Task: estimate the r2SCAN meta-GGA result for an O atom (bonded to 3 In and 1 Ga; 3.98 Å from the defect) at interstitial H (charge -1; as a hydroxyl; nearest metals Ga at 2.4 Å, In at 2.6 Å, In at 2.7 Å, Zn at 3.3 Å and In at 3.6 Å) in amorphous In-Ga-Zn-O (In:Ga:Zn = 3:1:2) (remark: not checked against measurements; a learned potential made the glass; it may ionize in a larger cell; metals trap two of the electrons, and in HSE06 such forms are almost never as stable as charge +1; without the cell's charged background, about 0.2 eV higher per unit of positive charge; with the core hole its sign may differ).
Answer: initial-state oxygen 1s core-electron binding energy minus its mean value in the film without defects 0.09 eV and initial-state chemical shift of the O 1s XPS binding energy from the same atom's defect-free value -0.01 eV

Task: estimate the HSE06 hybrid DFT result for a Fe_In center in c-In2O3 (charge +2, spin 3/2, on the In site with 6 O at a mean 2.18 Å, about S6 symmetry, nucleus: O with 4 In at 2.10 to 2.27 Å, 4.04 Å from the atom with the most spin, mean of 6 alike).
Answer: smallest-magnitude principal value of the ¹⁷O hyperfine tensor -0.50 MHz, ¹⁷O HFC principal value A_ii (second largest in magnitude) -1.14 MHz, ¹⁷O HFC principal value A_ii (greatest in magnitude) -2.08 MHz and core contribution to the ¹⁷O Fermi contact term 0.42 MHz

Q: What does LAK on r2SCAN geometries give for a Zn atom (bonded to 4 O; 4.00 Å from the defect) at interstitial H (charge -1; as H on metal; nearest metals In at 1.7 Å, Ga at 2.6 Å, Zn at 2.7 Å, Ga at 2.8 Å and Zn at 3.1 Å) in amorphous In-Ga-Zn-O (In:Ga:Zn = 2:1:3) (remark: such values missed their lab check; a learned potential made the glass; usually not the lowest form at this charge; includes a lasting rearrangement of the glass)?
A: The QCC C_Q for Zn-67 is 6.7 MHz.

Q: What does B2GP-PLYP-D3(BJ)//ωB97X-D3(BJ) give for the gas-phase dissociation CoMe → Co + CH3 (remark: not checked against measurements; the double hybrid and the other functionals disagree; spin-contaminated; an electronic state is unsure)?
A: The bond dissociation energy at 0 K is 1.75 eV.

Task: estimate the HSE06 hybrid DFT result for a Cl_i center in cubic diamond (C) (using elemental reference phases for the atomic chemical potentials) (remark: a lower state may be missing; not checked against measurements).
Answer: defect formation enthalpy with the Fermi energy at midgap 21.62 eV, defect charge state q (E_F at midgap) 0.00 e, formation energy at the VBM for charge state +1 19.70 eV, formation energy at the VBM for charge state 0 21.62 eV and formation energy at the VBM for charge state -1 24.66 eV

Task: estimate the HSE06//r2SCAN+rVV10 result for the reaction NH2(surface) + HCl(g) → Cl(surface) + NH3(g) on rearranged form of α-cristobalite SiO2(101) with NH2, after replacing 1.2 NH2 per nm² by Cl (1.63 nm^2 surface supercell) (remark: not checked against measurements; the surface is metastable, as it has a lower form).
Answer: ΔE_r averaged over coverage from 0 to this value -0.31 eV and mean differential reaction energy over the coverage step from 0.6 per nm² to this coverage -0.36 eV

Task: estimate the r2SCAN meta-GGA result for tetragonal (P42/nmc) Hf0.5Zr0.5O2:Y,H with Y at a cation-site fraction of 3.12% and H at an anion-site fraction of 1.56% (fully relaxed, single Zr16Hf15YO63H SQS) (remark: not checked against measurements).
Answer: mean electronic dielectric constant 4.90

Q: What does DD-RSH-CAM give for interstitial Ti in ferroelectric LiNbO3 (space group R3c) (remark: this charge state isn't settled)?
A: The shortest Ti–O bond length, q = +2 is 1.96 Å.

Q: What does optB86b-vdW give for an anti-aligned SnS2-on-H-MoTe2 bilayer in the AbA AcB registry (stacking order: bottom → top, anions: uppercase, in-plane lattices: strained to match) (remark: not checked against measurements; rough, as the gap is nearly or fully closed; sensitive to the choice of valence shells)?
A: The stacking energy relative to AbA BaC is 92.73 meV per unit cell and the interlayer separation measured between the facing planes of atoms is 3.876 Å.

Task: estimate the HSE06 + Boltzmann transport with a constant mean free path result for Zr5CuBi3 (space group P6_3/mcm, no. 193) (r2SCAN-optimized geometry) (remark: the same calculation in r2SCAN missed its lab check; so anisotropic that a polycrystal's value can lie far from the mean).
Answer: ordinary low-field Hall coefficient R_H for B ∥ a at 295 K (negative for electrons) 3.64 ×10⁻¹⁰ m³/C, low-field ordinary Hall coeff. (295 K, B ∥ c, n-type negative) -9.10 ×10⁻¹⁰ m³/C and low-field ordinary Hall constant at 295 K, averaged over field directions (positive if hole-like) -0.603 ×10⁻¹⁰ m³/C

Q: What does r2SCAN with HSE06 band edges give for Bi on Al's site in α-Al2O3 (space group R-3c) (in the growth that favours it most, with chemical potentials relative to the elements of -1.77 eV for Bi and -6.62 eV for Al) (remark: not checked against measurements)?
A: The formation energy at the VBM for charge state +2 is -0.98 eV, the formation energy at the VBM for charge state +1 is 1.39 eV, the formation energy at the VBM for charge state 0 is 4.27 eV, the formation energy at the VBM for charge state -1 is 11.48 eV, the formation energy at the VBM for charge state -2 is 18.99 eV and the formation energy at the VBM for charge state -3 is 27.86 eV.

Task: estimate the r2SCAN meta-GGA result for interstitial H at the metastable form of the coincidence interface of RuAl(110) with O-terminated α-quartz SiO2(0001) (solute coverage 1 atom per 1.26 nm², 10:6 coincidence cell, 0° rotation, SiO2 strained 1.1% and -1%) (remark: this method missed its lab check; an idealized interface, with no sites tried inside the SiO2; the partner has distorted; the clean interface may be only metastable; may not be fully relaxed; the host has moments that may be an artifact; the interface was relaxed in a higher electronic state; the conductor would break within itself first; the fracture surfaces are metastable; the bare oxygen-rich face may have a lower form).
Answer: solute-induced change in the work of separation per solute atom in the Rice-Wang model, solute on the RuAl side after fracture (negative = embrittling) 0.14 eV and segregation-induced change in W_sep per unit area (solute staying on the RuAl fracture surface) 0.02 J m⁻²

Task: estimate the r2SCAN meta-GGA result for H interstitial in low-density amorphous InGaZnO4 (4.75 g/cm³) (Ga-bound H in charge state -1, bond length 1.54 Å, min. H···O separation 2.89 Å) (remark: a learned potential made the glass; this method's wavenumbers just missed their lab check).
Answer: highest harmonic wavenumber of H 1964 cm^-1 and net Bader charge of H -0.37 e

Task: estimate the HSE06 on r2SCAN geometries result for an O atom (bonded to 2 In and 1 Ga; 3.12 Å from the defect) at interstitial H (charge -1; as a hydroxyl; nearest metals Zn at 2.5 Å, Ga at 2.8 Å, In at 2.8 Å, In at 3.0 Å and In at 3.0 Å) in amorphous In-Ga-Zn-O (In:Ga:Zn = 2:1:1) (remark: such values missed their lab check; a learned potential made the glass; it may ionize in a larger cell; metals trap two of the electrons, and in HSE06 such forms are almost never as stable as charge +1).
Answer: nuclear quadrupole coupling constant C_Q of ¹⁷O 5.33 MHz

Q: What does rev-vdW-DF2 give for SiCl3F_ads → SiCl2F_ads + Cl_ads on silicon-terminated NbSi2(10-12) (remark: not checked against measurements)?
A: The reaction energy for separately adsorbed reactants and products is -1.10 eV.

Task: estimate the r2SCAN+rVV10//rev-vdW-DF2 result for C2H2* → 2 CH* on Al-terminated Al3Ta(110) (remark: not checked against measurements).
Answer: reaction energy for separately adsorbed reactants and products 0.20 eV

Task: estimate the scalar-relativistic LDA result for a free pair of neutral krypton and osmium atoms (lowest state found, referenced to the free atoms) (remark: not checked against measurements; lacks spin-orbit coupling, which matters here).
Answer: interatomic potential at 1.8 Å 5.749 eV, interatomic potential at 2 Å 1.906 eV, interatomic potential at 2.2 Å 0.608 eV, interatomic potential at 2.4 Å 0.300 eV, interatomic potential at 2.6 Å 0.014 eV and interatomic potential at 2.8 Å -0.086 eV

Task: estimate the r2SCAN meta-GGA result for off-center Cl on W's site in W5Si3 (space group I4/mcm) (the 4b W site) (remark: not checked against measurements).
Answer: defect formation energy relative to the lowest-energy Cl site at the W-rich limit where a native defect becomes spontaneous 0.37 eV, defect formation energy relative to the lowest-energy Cl site at the Si-rich limit where a native defect becomes spontaneous 0.24 eV and E_f − E_f,min for Cl sites at mid-range chemical potentials 0.24 eV

Q: What does CCSD(T)//ωB97X-D3(BJ) give for the gas-phase dissociative ionization e⁻ + BH2Ph → BHPh⁺ + H + 2 e⁻ (remark: not checked against measurements)?
A: The thermodynamic threshold energy at 0 K is 11.01 eV.

Task: estimate the scalar-relativistic r2SCAN result for an isolated pair of neutral Rh and Pb atoms (lowest electronic state found, positive if the Pb end is positive).
Answer: μ at 0.9 Å separation 2.21 D, μ at 1 Å separation -0.16 D, μ at 1.1 Å separation -0.05 D, μ at 1.2 Å separation 0.47 D, μ at 1.3 Å separation 0.38 D and μ at 1.4 Å separation 0.64 D

Task: estimate the scalar-relativistic Hartree-Fock result for a free pair of neutral ruthenium and tungsten atoms (lowest state found, referenced to the free atoms) (remark: not checked against measurements).
Answer: interatomic potential at 0.8 Å 641.5 eV, interatomic potential at 0.9 Å 377.2 eV and interatomic potential at 1 Å 224.7 eV

Q: What does r2SCAN+rVV10 give for the reaction OH* + aniline → NHPh* + H2O (surface group's replacement) on hydroxylated (-111) surface of monoclinic HfO2, bearing 2.3 terminal and 2.3 bridging OH groups per square nanometre (periodic surface cell, 1.31 nm²) (remark: not checked against measurements)?
A: The pre-reaction adsorption energy, negative when bound is -1.58 eV, the energy of reaction between isolated reactants and isolated products is 0.19 eV, the reaction energy from separated reactants to separated products, best site found is 0.13 eV, the energy of the adsorbed products relative to the separated reactants, before desorption is -1.00 eV and the energy cost of desorbing the gaseous product from the surface is 1.19 eV.

Q: What does DD-PBE0 give for a substitutional nitrogen impurity (N_O) in an amorphous oxide of In and Ga in the atomic ratio 2:1 (O site originally coordinated by two Ga (1.85, 1.87 Å) and one In (2.30 Å), Fermi level at the CBM, referenced to ½N2 and ½O2) (remark: a learned potential made the glass; not checked against measurements, and a related check on crystals missed; a single hole may be bound too weakly; one site in one model; may include the glass's own relaxation)?
A: The charged-state formation energy (q = 0) is 4.45 eV.

Q: What does ωB97M-V without VV10//ωB97X-D3(BJ) give for gaseous ZnCl2 (name: zinc dichloride) (remark: not checked against measurements)?
A: The mean electronic polarisability at zero frequency is 7.60 Å^3.

Task: estimate the RPBE//rev-vdW-DF2 result for cyclo[C(C)CHCHCHCH](ads) on Ir(211) (remark: the same calculation in rev-vdW-DF2 missed its lab check).
Answer: energy of formation from CH4(g) and H2(g) 7.08 eV

Task: estimate the rev-vdW-DF2 with HSE06 band edges result for a P_Cd center in wurtzite CdS (space group P6_3mc, no. 186) (using elemental reference phases for the atomic chemical potentials) (remark: not checked against measurements).
Answer: defect formation enthalpy with the Fermi energy at midgap 2.44 eV and defect charge state q (E_F at midgap) 1 e

Task: estimate the scalar-relativistic Hartree-Fock result for a free pair of neutral potassium and platinum atoms (lowest state found, referenced to the free atoms) (remark: not checked against measurements; lacks spin-orbit coupling, which matters here).
Answer: interatomic potential at 1 Å 149.8 eV, interatomic potential at 1.1 Å 95.92 eV, interatomic potential at 1.2 Å 62.19 eV, interatomic potential at 1.3 Å 40.42 eV, interatomic potential at 1.4 Å 26.20 eV and interatomic potential at 1.5 Å 16.94 eV

Q: What does r2SCAN meta-GGA give for H trapped at a vacancy in Pt (space group Fm-3m) (H next to 3 Pt) (remark: run without spin, though r2SCAN would give the crystal moments)?
A: The lowest of the three local vibrational mode energies of H (host atoms fixed) is 101 meV, the H LVM energy (middle of 3 modes, fixed host) is 101 meV and the energy of the highest of the three local vibrational modes of H in a frozen host lattice is 140 meV.

Q: What does CCSD(T)//ωB97X-D3(BJ) give for the gas-phase dissociation SiCl2(OH)2 → SiCl(OH)2 + Cl (remark: not checked against measurements)?
A: The bond dissociation energy at 0 K is 4.94 eV.

Q: What does HISS give for a Si dangling orbital (•Si≡Ge2O) in the near-interface region of HfO2/SiO2 on (001)-oriented Si0.75Ge0.25 strained to the Si lattice (0.4 Å into the Si0.75Ge0.25 from interface 4, the lower (001) face of Si0.75Ge0.25 against SiO2, total charge 0, reaction: Si• + HCl → Si-Cl + H) (remark: one path at one site in one model; the released atom ends up bonded, not free; not checked against measurements)?
A: The formation energy of the initial state from the neutral dangling bond and gas-phase HCl is -0.36 eV, the energy at the top of the minimum-energy path relative to the unreacted neutral dangling bond and isolated HCl is 0.64 eV and the ΔE(∞), reactants and products each at infinite separation is 0.08 eV.

Task: estimate the RPBE result for P_N–V_N in rock-salt ZrN (space group Fm-3m, no. 225) (lowest-energy state along the hop path) (remark: not checked against measurements).
Answer: algebraically smallest eigenvalue of P_ij, the elastic dipole tensor (positive if the crystal expands) 16.6 eV, middle principal value of the elastic dipole tensor P_ij (positive = expands the crystal) 19.5 eV and highest principal component of the elastic dipole tensor, P_max (positive for expansion of the host) 19.5 eV

Q: What does rev-vdW-DF2 give for the AlI3 adsorbate on the Al/Co-terminated CoAl(110) facet (remark: this method missed its lab check on binding energies; an adsorbate has partly split)?
A: The harmonic free energy of adsorption at 10 Pa and 200 °C is -2.17 eV, the harmonic free energy of adsorption at 10 Pa and 300 °C is -1.90 eV and the harmonic free energy of adsorption at 10 Pa and 400 °C is -1.63 eV.